Simulation summary

[r²SCAN] monoclinic strontium palladium oxide SrPdO3 (space group C2/m, no. 12), biaxially strained by +2% in the (010) plane: energy relative to the unstrained cell = 7.469 meV/atom, mean in-plane stress, positive in tension = 4.286 GPa